First-principles data

crystal & space group & case & method & remark & result \\
\hline
MnCdZnO3 & P-3m1 & - & LDA & not the ground state & net moment 0.83 μB per atom \\
Rb2KTlI4 & P2/m & - & HSE06 & - & calculated band gap 4.27 eV \\
Li2CdSiSe2Te2 & Fmm2 & - & MGGAC & doubtful & hole mass (harmonic mean over directions) 0.776 m_e \\
CuAuSb4 & Fdd2 & - & AM05 & - & density of states within about 0.4 eV of the Fermi level 0.426 states/eV per atom; energy of mixing from CuSb2 and AuSb2 in the Pnnm structure -1.623 meV/atom \\
Hf4InSnN2 & P-6m2 & - & BEEF-vdW & - & density of states within about 0.2 eV of the Fermi level 0.399 states/eV per atom \\
Ti2Mo2CN & Imm2 & - & MACE-MPA-0 (machine-learned potential) & - & shear modulus (Hill average) 87.28 GPa; Young's modulus (Hill average) 231.0 GPa; Poisson's ratio (Hill average) 0.323; longitudinal speed of sound in a polycrystal 6.927 km/s; transverse speed of sound in a polycrystal 3.541 km/s; elastic Debye temperature 509.3 K \\
K3Lu3Se4S2 & C2/m & - & r²SCAN & - & hole mass (harmonic mean over directions) 0.465 m_e; highest zone-centre vibration of the computed cell 249.4 cm⁻¹; energy of mixing from KLuSe2 and KLuS2 in the P-3m1 structure 4.322 meV/atom \\
Ba3SrGe2Te8 & Pm & - & B3LYP & - & calculated smallest direct gap 1.709 eV \\
Ga4TeSeS2 & R3m & - & PET-MAD-S 1.6+D3(BJ) (machine-learned potential) & - & elastic constant C44 10.71 GPa; Poisson's ratio (Hill average) 0.245 \\
MoW3 & Immm & - & PBEsol & - & lowest optical phonon at the zone centre (negative if imaginary) 130.2 cm⁻¹ \\
Nb4TeSe & Imma & - & optB88-vdW & - & density of states within about 0.4 eV of the Fermi level 0.633 states/eV per atom; energy of mixing from Nb2Se and Nb2Te in the P4/nmm structure -8.387 meV/atom \\
Ca3MgCu2 & P4/mmm & (100) in-plane biaxial strain of -0.5% & r²SCAN & - & lowest optical phonon at the zone centre (negative if imaginary) 71.12 cm⁻¹ \\
delta-Pd2Al3 & - & under biaxial strain of +2% in the (11-20) plane, other dimensions fixed & SCAN & - & calculated band gap 0.00 eV \\
RhPt5 & P4/mmm & - & r²SCAN & - & volume 15.0 Å³ per atom \\
Au3Ag & Pmm2 & at a pressure of 1.5 GPa & r²SCAN+SOC & - & density of states within about 0.2 eV of the Fermi level 0.323 states/eV per atom; mean Fermi velocity 10.30 10⁵ m/s \\
Sn2Ge2SSe3 & R3m & uniaxially strained by -0.75% along [11-20] & PBEsol & doubtful: it relaxed to a cell whose proportions differ from the given one's by over 8% & volume 23.3 Å³ per atom \\
3R-tantalum diselenide & - & +3% [1-100]/[11-20] shear strain & r²SCAN+D3(BJ) & - & mean distance to the nearest neighbour 2.579 Å; shortest distance from Se to its first shell of neighbours 2.577 Å; longest distance from Se to its first shell of neighbours 2.604 Å \\
CuPtO3 & R-3 & - & HSE06 & - & density of states within about 0.2 eV of the Fermi level 0.523 states/eV per atom \\
PdSe2F & C2221 & - & HSE06 & - & density of states within about 0.2 eV of the Fermi level 0.335 states/eV per atom \\
HfNbInC & P-3m1 & - & r²SCAN & - & lattice constant a 3.246 Å; lattice constant c 14.61 Å; density 9.916 g/cm³; mean distance to the nearest neighbour 2.432 Å \\
K2TiH6 & P-62m & - & PBEsol+DMFT & - & largest lasting moment of a d shell in the paramagnet 0.000 μB; largest instantaneous moment of a d shell 1.562 μB \\
Mo2CoB2 & Immm & (001) in-plane biaxial strain of +0.5% & rev-vdW-DF2 & - & density of states within about 0.2 eV of the Fermi level 0.538 states/eV per atom \\
FeNi2Ag & R-3m & - & PBEsol & - & density of states within about 0.2 eV of the Fermi level 0.844 states/eV per atom; mean Fermi velocity 3.825 10⁵ m/s; spin polarisation near the Fermi level -59.55 %; shear modulus (Hill average) 64.77 GPa; Young's modulus (Hill average) 173.2 GPa; elastic constant C11 291.8 GPa \\
Hg4SeS3 & P-43m & - & Stillinger-Weber (force field) & - & energy of mixing from HgSe and HgS in the F-43m structure 2.907 meV/atom \\